Calculated properties

compound & case & theory & remark & result \\
\hline
Ga on Si's site near the interface of SiO2 on the polar faces of GaN & 3.5 Å into the amorphous SiO2 from interface 1, the Ga face, (0001), of GaN against SiO2, at a site bonded to 4 O & HSE06 & one site in one model; this method missed its lab check & vertical level above valence band of GaN (charge 0 to -1) 2.04 eV; relaxation energy after the vertical transition (charge 0 to -1) 1.51 eV; mass-weighted displacement ΔQ between the charge states (0/-1) 3.2 amu^½ Å \\
fluorinated rutile GeO₂(110) with 5.6 terminal and 5.6 bridging F per nm² & etch step *GeF + *O + HF(g) + HF(g) → *GeF-F + *O-H + HF(g) (HF splitting its H-F bond over GeF and O, with a second HF as the proton's relay), periodic slab with a lateral area of 1.07 nm² & r2SCAN+rVV10 & not checked against measurements; other bonds change too; sensitive to the slab's thickness & reaction energy (from the separated reactants to the separated products) 1.19 eV; reaction energy (from the separated reactants to the adsorbed products, before desorption) 0.93 eV; desorption energy of the gaseous product 0.26 eV \\
cubic yttrium oxide & Ni replacing Y, Y site in a shell of 6 O, mean radius 2.28 Å, charge states +1 and 0 with net moments of 0 μB and 1 μB respectively & DD-r2SCAN & the host also self-traps holes; such values missed their lab check & vertical emission energy if radiative (hole capture at charge 0) 0.41 eV; vertical photoionization energy (hole release from charge +1) 2.52 eV \\
polar orthorhombic (Pca21) ZrO2 with Tm on 6.25% of the cation sites and compensating vacancies on 1.56% of the O sites & stress-free, one quasi-random Zr30Tm2O63 cell & r2SCAN & - & mean static permittivity (at fixed strain) 25.8; static permittivity along the long axis a (at fixed strain) 21.6; static permittivity along b (at fixed strain) 27.3; static permittivity along the polar axis c (at fixed strain) 28.7 \\
SiH₃Cl* → SiH₂Cl* + H* on CoSi₂(111), Si-terminated, 1.8 PF₃ nm⁻² precoverage & simulation cell of 1.12 nm² in the surface plane & RPBE//rev-vdW-DF2 & not checked against measurements & reaction energy (each species adsorbed separately) -0.65 eV \\
α-cristobalite SiO2(101) with 4.9 single silanols per nm² & O atom (in C4H10AlO3; bonded to 2 O) of the adsorbed product of the step O-AlEt2* + O3 → O-AlEt(OOOEt)* (earlier: AlEt3 monomer binds at O-H and loses Et as C2H6), coverage 0.61 per nm² & HSE06 ΔSCF on r2SCAN+rVV10 geometries & not checked against measurements; the product may have lower forms; less sure, as electrons probably drifted into a level that the hole pulls down & core-level O 1s binding-energy shift (relative to O bonded to 2 O in gaseous O3) -7.46 eV \\
Ge(100)-(2×1), with one Br on each dimer atom & etch step (*Ge)2(*GeBr)GeBr + Cl(g) → (*Ge)2GeBrCl + *GeBr• (Cl• breaking the Ge-Ge dimer bond), 1.28 nm² cell & RPBE//r2SCAN+rVV10 & r2SCAN+rVV10 missed its lab check on barriers; a barrierless path may exist; semilocal DFT tends to lower or remove radicals' barriers; without the halogen atom's spin-orbit coupling & transition-state energy (relative to the separated reactants) -0.56 eV \\
gaseous SiCl3(NEtMe) & name: trichloro(ethylmethylamino)silane & G0W0@ωB97X-D3(BJ)//ωB97X-D3(BJ) & - & binding energy of occupied level 13 (counted from the highest, with levels of like energy grouped) 16.5 eV; binding energy of occupied level 14 (counted from the highest, with levels of like energy grouped) 17.8 eV \\
CaF₂ surface with (111) orientation & reaction Ca* + 2 F* + 2 C2H6(g) → Ca vacancy + Ca(C2H5)2(g) + 2 HF(g) at a top Ca atom (originally bonded to 7 F), lateral cell area of 1.52 nm² & RPBE//r2SCAN+rVV10 & r2SCAN+rVV10 missed its lab check on which materials etch & overall reaction energy per atom removed 10.51 eV \\
H-saturated diamond(111) with a single H bonded to each surface C atom & ordered monolayer of the alkyne C14H26 (C-H* + R-C≡CH → C-CH=CHR*, R = dodecyl), Γ = 5.21 molecules nm⁻², 2/cell & BEEF-vdW on rev-vdW-DF2 geometries & not checked against measurements & reaction energy per molecule (from the uncoated surface and the gas, negative if favourable) -1.61 eV \\
single Ge atom adsorbed on Mo(211) & - & transition-state theory on PBEsol with r2SCAN+rVV10's prefactor & the same calculation in r2SCAN+rVV10 missed its lab check on barriers; the prefactor is assumed, and may be tenfold off & rate per path of exchange with a surface atom (25 °C) 4e-17 s⁻¹; rate per path of exchange with a surface atom (100 °C) 2.5e-11 s⁻¹; rate per path of exchange with a surface atom (250 °C) 9.9e-05 s⁻¹; rate per path of exchange with a surface atom (400 °C) 0.45 s⁻¹ \\
bare a-HfO₂ & etch step Br2(g) → Br (on 1 Hf and 1 O) + Br (on 1 Hf) (Br2 breaking its Br-Br bond), lateral cell area of 1.19 nm² & r2SCAN+rVV10 & one patch of a glass that a learned potential made & Bader charge of the reacting Hf atom at the transition state 2.66 e; Bader charge of the reacting O atom at the transition state -1.00 e \\